ωB97X-D3(BJ) gives the transition state of the gas-phase protolysis Rh(cod)Cp + N2H4 → Rh(NH2NH)(cod) + CpH (singlet path; cod: 1,5-cyclooctadiene) a forming H–C bond length of 1.22 Å and a Mayer bond order of the forming H-C bond of 0.67.